First-principles data

- AlN [No. 216]: r2SCAN meta-GGA r2SCAN Boltzmann-transport lattice thermal conductivity κ_l along the best-conducting direction at 300 K 312.83 W/m·K
- Al2CS [No. 122]: r2SCAN+rVV10 r2SCAN Boltzmann-transport lattice thermal conductivity κ_l along the best-conducting direction at 300 K 70.84 W/m·K
- Cu2Ga2SeS3 [No. 5]: r2SCAN meta-GGA r2SCAN Boltzmann-transport lattice thermal conductivity κ_l along the best-conducting direction at 300 K 9.72 W/m·K
- ordered CdTe0.2S0.8 [No. 119]: r2SCAN+rVV10 r2SCAN Boltzmann-transport lattice thermal conductivity κ_l along the best-conducting direction at 300 K 3.99 W/m·K
- ZnAlAsSe [No. 160]: r2SCAN meta-GGA r2SCAN Boltzmann-transport lattice thermal conductivity κ_l along the best-conducting direction at 300 K 19.31 W/m·K
- chalcopyrite AgAlTe2: r2SCAN+rVV10 r2SCAN Boltzmann-transport lattice thermal conductivity κ_l along the best-conducting direction at 300 K 1.53 W/m·K
- BaZnAsF [P4/nmm], temperature: 300, grain: 23: r2SCAN meta-GGA r2SCAN Boltzmann-transport lattice thermal conductivity κ_l along the best-conducting direction at 300 K 4.61 W/m·K, average LTC at 300 K excluding isotope scattering, from r2SCAN Boltzmann transport calculations 4.15 W/m·K, four-phonon scattering fraction for heat-carrying modes at 300 K from the Boltzmann transport equation with r2SCAN 7.2 %, phonon mean free path at 50% cumulative lattice thermal conductivity at 300 K (BTE, r2SCAN) 23.5 nm, lattice thermal conductivity along the a axis at 300 K from the Boltzmann transport equation with r2SCAN 4.61 W/m·K, b-axis κ_l at T = 300 K obtained by solving the BTE with the r²SCAN functional 4.61 W/m·K
- KNdTe2 [No. 166]: r2SCAN+rVV10 r2SCAN Boltzmann-transport lattice thermal conductivity κ_l along the best-conducting direction at 300 K 3.44 W/m·K
- ZnBeO2 [No. 122]: r2SCAN meta-GGA r2SCAN Boltzmann-transport lattice thermal conductivity κ_l along the best-conducting direction at 300 K 28.20 W/m·K
- Mg3Hg2Se5 [I-4m2]: r2SCAN meta-GGA r2SCAN Boltzmann-transport lattice thermal conductivity κ_l along the best-conducting direction at 300 K 1.39 W/m·K
- GeS2 [P42/nmc]: r2SCAN+rVV10 r2SCAN Boltzmann-transport lattice thermal conductivity κ_l along the best-conducting direction at 300 K 37.86 W/m·K
- Cu2BeSnTe4 [No. 82]: r2SCAN+rVV10 r2SCAN Boltzmann-transport lattice thermal conductivity κ_l along the best-conducting direction at 300 K 9.84 W/m·K
- RbGe3As3 [No. 62]: r2SCAN+rVV10 r2SCAN Boltzmann-transport lattice thermal conductivity κ_l along the best-conducting direction at 300 K 5.69 W/m·K, isotope effect P = κ_pure/κ_nat − 1 on the lattice thermal conductivity at 300 K in vdW-corrected r2SCAN 4.43 %
- LiAgAl2Se4 [No. 82]: r2SCAN meta-GGA r2SCAN Boltzmann-transport lattice thermal conductivity κ_l along the best-conducting direction at 300 K 2.48 W/m·K
- AlSb: r2SCAN+rVV10 r2SCAN Boltzmann-transport lattice thermal conductivity κ_l along the best-conducting direction at 300 K 56.30 W/m·K
- wurtzite-stannite Cu2CdGeS4: r2SCAN meta-GGA r2SCAN Boltzmann-transport lattice thermal conductivity κ_l along the best-conducting direction at 300 K 4.91 W/m·K